First-principles data

According to DFT-r2SCAN, BaSb2Al2O7 (space group R32) has a lattice parameter a of 5.460 angstrom, a cell parameter along the c axis of 24.02 angstrom, a crystal density of 4.392 g/cm^3, a ⟨dNN⟩ of 1.871 angstrom, a smallest first-neighbour distance of aluminum of 1.716 angstrom and a maximum first-shell bond length around aluminum of 1.767 angstrom.

According to DFT-PBEsol, Sr₂SbSnAs (space group P2₁/m) has a minimum optical phonon frequency ω_min at the Γ point (imaginary modes negative) of 39.64 cm⁻¹.

According to RPA@r2SCAN, Ba2TiSnO6 (space group Fm-3m) has a ΔEf of -2.95 eV/atom.

At the DFT-PBEsol level, SrLaZnNbO₆ (space group P1) (remark: doubtful) shows a me* of 2.30 m0.

At the rev-vdW-DF2 level, BaSr₂CaSe₄ (space group P2/m) shows a bulk modulus K of 43 GPa.

According to HLE17, BiSbSiO5 (space group Cm) has a me* of 0.48 m0.

According to PET-OMat-S (machine-learned potential), CdAu2Al (space group P4/mmm) has a ΔEf of -0.28 eV/atom.

According to DFT (LDA), VRu2Si (space group Fm-3m) (at 7.5 GPa) (remark: not the ground state) has a magnetic moment per atom of 0.14 Bohr magnetons per atom.

According to DFT-HSE06, Sn₃S₂BrCl (space group Cm) (with the lattice vectors of Pb₃S₂BrCl) has a minimum optical phonon frequency ω_min at the Γ point (imaginary modes negative) of -55.78 cm⁻¹.

At the SevenNet-0 (machine-learned potential) level, Ge (space group P43212) (+1.5% biaxial strain in the (001) plane) shows a total energy per atom referenced to zero strain of 1.443 meV per atom and an average in-plane normal stress (+ tensile, − compressive) of 0.697 GPa.

According to DD-RSH-CAM, HgAlSBr (space group P3m1) (with the lattice vectors of HgAlSCl) has a theoretical band gap of 2.24 eV.

At the HISS level, Cd3S2Se (space group P63mc) shows a theoretical minimum direct band gap of 2.172 eV.

At the DFT (LDA) level, In₃Ga₂AlP₂As₄ (space group P1) shows a theoretical band gap of 0.57 eV.

According to DFT (LDA), MoGeSi (space group Cmmm) has a ΔEf of -0.39 eV/atom.

According to DFT-r2SCAN, BaPdAlSi₂ (space group I4mm) has a ΔEf of -0.49 eV/atom.

According to SG4, Ag₂CdGeSeTe₃ (space group Cm) has a ΔEf of -0.11 eV/atom.

According to TPSS, Ni4InAl3 (space group P4/mmm) (remark: doubtful: it includes the strain energy of another functional's geometry) has a ΔEf of -0.52 eV/atom.

According to GFN1-xTB (tight binding), ordered Ge₀.₆₂₅Si₀.₃₇₅ (space group Cm) (+2% biaxial strain parallel to (010)) has a total energy per atom referenced to zero strain of 8.127 meV per atom and an average in-plane normal stress (+ tensile, − compressive) of 2.701 GPa.

At the DFT-r2SCAN level, Ca₃MgPSbI₂ (space group Pm) (with the lattice vectors of Ca₃MgPAsI₂) shows a theoretical minimum direct band gap of 1.023 eV.

According to WC, SnCu (space group Cmcm) (remark: doubtful: it includes the strain energy of another functional's geometry) has an energy relative to the P63/mmc phase of 59.61 meV per atom.

According to DFT-PBEsol, InAl₃N₃Sb (space group Pm) has a minimum optical phonon frequency ω_min at the Γ point (imaginary modes negative) of 57.72 cm⁻¹.

According to DFT-HSE06, LiAgGa2S4 (space group I-42m) (-1.2% biaxial strain in the (001) plane) has a (001) out-of-plane strain of 1.253 %.

At the r2SCAN+SOC level, Cs₂La₂ZnCdTe₆ (space group Amm2) shows a me* of 0.39 m0.

According to DFT-r2SCAN, Fe₂Cu₃ (space group I4/mmm) has a near-Fermi-level density of states (DOS, window half-width ≈ 0.2 eV) of 0.535 states/eV per atom, a spin polarization around the Fermi energy of -53.16 % and a largest on-site spin moment of 2.967 Bohr magnetons.

According to DFT-HSE06, Ca₂SrI₆ (space group P-62m) has a theoretical band gap of 4.07 eV.

At the DFT-r2SCAN level, Sr2CuZnO4 (space group P4/mmm) shows a crystal density of 4.823 g/cm^3, a ⟨dNN⟩ of 2.004 angstrom, a lattice parameter a of 3.776 angstrom, a cell parameter along the c axis of 8.889 angstrom and an average of the 8 shortest interatomic distances from the Sr site of 2.698 angstrom.

At the DFT-PBEsol level, CsMg₄P₃ (space group P4/mmm) shows a theoretical minimum direct band gap of 1.326 eV.

According to DFT-r2SCAN, CaTl₂Cl₄ (space group C2/m) has a bulk modulus K of 14 GPa.

At the DFT-PBEsol level, ordered CaBr₀.₅Cl₃.₅ (space group P1) (remark: doubtful) shows a me* of 0.98 m0.

At the DFT-HSE06 level, ZrNiP (space group P6₃/mmc) shows an average volume per atom of 14.6 A^3/atom.

At the r2SCAN+rVV10 level, CuPt-ordered In₀.₅Al₀.₅P (space group R3m) (external pressure of 2 GPa) shows an average volume per atom of 22.3 A^3/atom.

At the WC level, WSi₅C₆ (space group P3m1) shows a near-Fermi-level density of states (DOS, window half-width ≈ 0.4 eV) of 0.181 states/eV per atom.